## RbSb [P3121]
r2SCAN+rVV10 results
density: 3.92 g/cm3
E_hull (compound itself excluded from the hull): 74 meV per atom
E_coh: 2.31 eV atom⁻¹
measured: RbSb (P212121): density = 4.08 g/cm³ (X-ray)

## BaWON2 [P31]
DFT-r2SCAN results
computed band gap: 1.82 eV

## Ca3Mg3Sb4 [P63mc]
DFT-HSE06 results
computed band gap: 0.98 eV

## CaFe2Si2 [I4/mmm]
DFT-r2SCAN results
density: 4.42 g/cm3